compound  case  functional  remark  d_min(Xe_ads···H_surf), nonbonded [Å]  largest change in Xe–F bond distance upon adsorption [Å]
XeF2 adsorbed on Si(111), with one H on each top Si atom  coverage 0.87 per nm², intact  r²SCAN+rVV10  at best metastable, as a reacted form is lower in r2SCAN+rVV10  3.10  0.010